Computed values

V_O defect in the interface region of a-HfO2 on a-InGaZnO4, 1.5 Å into the amorphous HfO2 from interface 2, total charge +2, reaction: among the atoms of H in the O vacancy + H on a nearby anion, a step that breaks Hf-O, Hf-O, Hf-O and O-H and forms Hf-O, Hf-O and O-H by HSE06 + transition-state theory with a kT/h prefactor (remark: one path at one site in one model; a more direct path may be much lower; not checked against measurements) => base-10 logarithm of the zero-point-corrected forward rate in s⁻¹ at 125 °C -5.0, base-10 logarithm of the zero-point-corrected forward rate in s⁻¹ at 400 °C 2.5, log10 k_−1 (k_−1 in s⁻¹, reverse step, ZPE-corrected) at 125 °C -4.7, log10 k_−1 (k_−1 in s⁻¹, reverse step, ZPE-corrected) at 400 °C 2.8
freestanding (001) film of orthorhombic TiO2 (brookite, space group Pbca) with a thickness of 6 cation layers, 2 adsorbed HF per face per 50 Å² surface unit cell, indices based on a 9.2 × 5.4 × 5.1 Å unit cell by LDA on r2SCAN+rVV10 geometries (remark: not checked against measurements; sensitive to the arrangement of H) => absolute electrostatic potential energy difference between the vacuum regions on either side of the slab 0.00 eV
amorphous Ga-Zn mixed oxide with a molar Ga-to-Zn ratio of 1:5, Zn atom (bonded to 4 O at 1.90 to 2.01 Å) (the higher in coupling of 2 such), quenched, defect-free, sample ID 2 by r2SCAN with semicore states (remark: such values missed their lab check; a learned potential made the glass) => ⁶⁷Zn quadrupole coupling constant (C_Q) -13.4 MHz
amorphous indium gallium zinc oxide with an atomic ratio of In:Ga:Zn = 4:2:3, Zn atom (bonded to 4 O; 4.00 Å from the defect) at an O vacancy holding one H (charge -1; as H on metal; the missing O was bonded to 3 In and 1 Zn; nearest metals In at 1.9 Å, In at 2.2 Å, In at 2.2 Å, In at 2.4 Å and Zn at 2.9 Å) by HSE06 on r2SCAN geometries (remark: such values missed their lab check; a learned potential made the glass; it may ionize in a larger cell; metals trap two of the electrons, and in HSE06 such forms are almost never as stable as charge +1; the sign means little, as η is near 1) => ⁶⁷Zn quadrupole coupling constant (C_Q) -18.7 MHz
Mo-substitutional P in freestanding ML 2H-MoTe2 by DFT-HSE06 (remark: may be a broken-symmetry spin state; such sites, shapes and spins missed their lab check) => total spin magnetisation (q = 0) 1 μ_B, total spin magnetisation (q = -1) 0.0 μ_B, total spin magnetisation (q = -2) 1 μ_B
Sc solute at the (10-12)[1-210] symmetrical tilt grain boundary in hcp Ru, A = 0.69 nm² per solute by DFT-r2SCAN (remark: this method missed its lab check) => segregation energy at the preferred site with respect to the substitutional position in bulk Ru (negative = exothermic) -0.85 eV
reactant complex of the gas-phase oxidative addition Ir(C2H4)(acac) + NH3 → IrH(C2H4)(acac)(NH2), singlet; acac: acetylacetonate by ωB97M-V//ωB97X-D3(BJ) (remark: not checked against measurements) => enthalpy change from the free reactants at 298 K -178.9 kJ/mol
gas-phase reaction Zn(mmp)2 → Zn(mmp) + mmp, mmp: 1-methoxy-2-methyl-2-propoxo by r2SCAN-D4//PBE0-D3(BJ) (remark: not checked against measurements) => ΔH_diss(298 K) of the bond 371.4 kJ/mol
reaction PtOCl2(g) + e⁻ → PtCl2⁻(g) + O(g) by B2GP-PLYP-D3(BJ)//ωB97X-D3(BJ) (remark: not checked against measurements; a ground state's spin is unsure) => thermochemical reaction threshold ΔE(0 K) -1.00 eV
gaseous Mo(CO)4(PF3)⁺, doublet, cation of: tetracarbonyl(trifluorophosphine)molybdenum by ωB97X-D3(BJ) => Mo Hirshfeld charge 0.39 e, algebraically smallest Hirshfeld charge of an individual carbon monoxide ligand 0.08 e, highest sum of the C and O Hirshfeld charges within one carbonyl ligand 0.12 e, PF3 Hirshfeld charge 0.19 e, Hirshfeld spin population ρ_spin(Mo) 0.74, minimum Hirshfeld spin population on a single CO ligand 0.04
clean bixbyite In2O3(111), ligand transfer O* + BF3 → O-BF2* + F*, which hands F to a top In atom (originally bonded to 5 O), A = 1.78 nm² per surface cell by transition-state theory on rev-vdW-DF2//r2SCAN+rVV10 (remark: not checked against measurements; the ligand ends on another atom) => log10 k (k in s⁻¹) at 150 °C, starting from the adsorbed state 9.0, log10 k (k in s⁻¹) at 250 °C, starting from the adsorbed state 9.9, log10 k (k in s⁻¹) at 350 °C, starting from the adsorbed state 10.5
gas-phase ligand exchange SiH3N(CH3)2 + AlH(CH3)2 → SiH4 + Al(N(CH3)2)(CH3)2 by ωB97M-V//ωB97X-D3(BJ) (remark: not checked against measurements) => H(TS) − H(separated reactants) at 298 K on the singlet (S = 0) surface -45.8 kJ/mol
Au (Fm-3m), B migration by the interstitial mechanism, path: the lowest for long-range travel by RPBE => diffusion energy barrier 0.60 eV
a-InGaZnO4 at a low density of 5.53 g/cm³, O atom (bonded to 1 In and 3 Zn at 1.92 to 2.29 Å), quenched, defect-free, sample ID 3 by HSE06 on r2SCAN geometries (remark: such values missed their lab check; a learned potential made the glass) => ¹⁷O QCC (C_Q) -1.88 MHz
V_O defect in the interface region of a-HfO2 on a-InGaZn4O7, distance to interface 1 = 4.0 Å, in a-InGaZn4O7, nearest neighbors 1 × In, 3 × Zn by DFT-HSE06 (remark: one site in one model) => spin-only total magnetic moment of the supercell, charge state +2 0.00 μ_B, shortest Zn–In separation across the vacancy, charge state +2 3.39 angstrom
a-HfO2 slab with 6.7 surface OH per nm², reaction O-H* + HfCp2Cl2 → O-Hf(C5H5)2Cl* + HCl (HfCp2Cl2 = dichlorobis(cyclopentadienyl)hafnium) at a full inhibitor layer of bis(dimethylamino)dimethylsilane (bound by SiMe2(NMe2)2 + H* → SiC4H12N* + C2H7N; 1.7 per nm²), slab cell with a surface area of 1.19 nm² by rev-vdW-DF2//r2SCAN+rVV10 (remark: not checked against measurements; from a constrained structure, not a true saddle; one patch of a glass that a learned potential made) => apparent barrier (transition state vs. separated reactants) 0.95 eV, energy barrier with respect to the adsorbed state 1.56 eV, ΔETS, inhibited minus uninhibited surface, each at its best site 1.29 eV